Computed values

I₂O₅ [C2] | DD-r2SCANH with spin-orbit coupling | computed energy gap: 4.90 eV
Cs₂LiTaS₄ [Fddd] | DD-r2SCANH with spin-orbit coupling | computed energy gap: 4.99 eV
RuP₈ [C2/m] | r2SCANh | computed energy gap: 0.28 eV
SrMgH₄ [Cmc2₁] | HSE | computed energy gap: 3.70 eV